| Compound | Theory | Remark | Energy difference between substitutional Pt and the most stable state of Pt there [eV] | E(Pt_Rh + V_Rh pair) − E(most stable Pt state there) [eV] | Energy difference between the Pt interstitial or interstitialcy and the most stable state of Pt there [eV] |
|---|---|---|---|---|---|
| platinum grain-boundary diffusion along the CSL Σ5 (210)[001] symmetric tilt boundary in face-centred cubic rhodium | r²SCAN | this method missed its lab check | 0.00 | 1.14 | 1.24 |